First-principles data

## Hf2Al4C5 (space group #166), Br_{i} defect
r2SCAN results
remark: with one C atom pushed out of its site, with the framework broken
binding energy of one added Br atom: -4.96 eV

## LaNi2ZnAl4 (space group #71), Br_{i} defect
r2SCAN results
binding energy of one added Br atom: -1.84 eV
volume that one added Br atom takes up: 34.3 Å³
change of the cell's net moment with one Br atom added: 0.00 μB

## D022 titanium trialuminide, Br_{i} defect
r2SCAN results
remark: with the framework broken
binding energy of one added Br atom: -4.89 eV

## HfTa2N (space group #129), Br_{i} defect
r2SCAN results
remark: with one N atom pushed out of its site, with the framework broken
binding energy of one added Br atom: -4.52 eV

## EuNiIn5 (space group #123), Br_{i} defect
r2SCAN results
remark: with the framework broken
binding energy of one added Br atom: -0.96 eV

## Hf4N3 (space group #160), Br_{i} defect
r2SCAN results
remark: with the framework broken
binding energy of one added Br atom: -2.84 eV

## Ru2Ge3 (space group Pbcn), interstitial Br
r2SCAN results
remark: may include the filling of a band, with the framework broken
binding energy of one added Br atom: -6.00 eV

## Pd5B (space group #14), Br_{i} defect
r2SCAN results
remark: for that concentration alone, with the framework broken
binding energy of one added Br atom: -2.68 eV

## Gd2Ru2O7 (space group Fd-3m), interstitial Br
r2SCAN results
remark: with the framework broken
binding energy of one added Br atom: -5.59 eV

## Hf11N12 (space group #2), Br_{i} defect
r2SCAN results
binding energy of one added Br atom: -4.95 eV
volume that one added Br atom takes up: 14.2 Å³
change of the cell's net moment with one Br atom added: 0.00 μB

## ZnBe3O4 (space group #121), Br_{i} defect
r2SCAN results
binding energy of one added Br atom: -8.20 eV
volume that one added Br atom takes up: 23.8 Å³
change of the cell's net moment with one Br atom added: 1 μB

## Hg2Cd2ZnTe5 (space group I-4m2), interstitial Br
r2SCAN+rVV10 results
remark: may include the filling of a band, with the framework broken
binding energy of one added Br atom: -0.62 eV